Computed values

Task: estimate the DFT-r2SCAN result for a Si-on-Ga substitution (3-fold site) in tetragonal Ga6 Sr1 (space group P4/mmm, no. 123) (on 1 of 24 sublattice sites).
Answer: substitution energy 0.62 eV

Task: estimate the PET-OMAD-S (machine-learned potential) result for a Mg-on-Hf substitution in tetragonal Ge1 Hf2 (space group I4/mcm, no. 140) (on 1 of 16 sublattice sites).
Answer: substitution energy 1.26 eV

Q: What does SCAN+rVV10 give for As substituting for P (3-fold site) in Ba3Cu4P4 (space group P-3m1) (1 in 12) (remark: doubtful: it includes the strain energy of another functional's geometry)?
A: The substitution energy is 0.09 eV.

Task: estimate the DFT-PBEsol result for Rb substituting for Sr (site 2 of 3) in Sr3Mn2FeO9 (space group P3m1) (1 in 9).
Answer: substitution energy 4.64 eV